First-principles data

[GGA-PBEsol] SiO2(101) (α-cristobalite, 4.9 single silanols/nm²), band of the rock of CH3 bonded to Hf (the higher in wavenumber of 2 such; one mode per cell) at the reacting site after the step O-H* + HfCp2Me2 → O-Hf(C5H5)2Me* + CH4, slab model with a cell area of 1.6 nm² (remark: such values missed their lab check in r2SCAN+rVV10; the product may have lower forms): wave number (harmonic) = 731 cm-1